Computed values

Compound, Symmetry, Method, Remark, Enthalpy of formation [eV/atom]
AlZr4Ge, "I422, no. 97", r²SCAN, -, -0.61
AlRuHf4, "I422, no. 97", GGA-PBEsol, -, -0.29
ScBi3Se4Te2, Cm, MS0, doubtful: it includes the strain energy of another functional's geometry, -0.59
Pb5SeTe4, R-3m, GGA-PBEsol, -, -0.40
Cd2SnPbSb4, I-4, HSE, -, -0.05
Al2CuZnPt4, "Cmmm, no. 65", LDA, doubtful: it includes the strain energy of another functional's geometry, -0.78
Li4SrSb2, R-3m, GGA-PBEsol, -, -0.80
Ge2W, "I4/mmm, no. 139", LDA, -, -0.03
Mo2SnS5Se, "Cm, no. 8", r2SCAN+rVV10, -, -0.72
NbPd, Pmma, LDA, -, -0.32
Mo2Pt3Ni, P-6m2, RPA@r2SCAN, doubtful: it includes the strain energy of another functional's geometry, -0.14
AgCu3Nb6, "Amm2, no. 38", AM05, doubtful: it includes the strain energy of another functional's geometry, 0.08
Cd3SSe2, Immm, r²SCAN, -, -0.68
BeCsAs, "P-6m2, no. 187", MS2, -, -0.41
Ti3Co2IrAl6, Cmmm, GGA-PBEsol, doubtful: it relaxed to a cell whose proportions differ from the given one's by over 8%, -0.55
SbAsO4, "I41/a, no. 88", SevenNet-l3i5 (machine-learned potential), -, -1.17